First-principles data

Within rev-vdW-DF2, Ta2P3 [P-6m2] is found to have an energy of formation of -0.66 eV/atom.
Within r²SCAN+rVV10, SnO [Pmn21] ((001)-plane biaxial strain: +2%) is found to have a strain normal to the (001) plane of -2.943 %.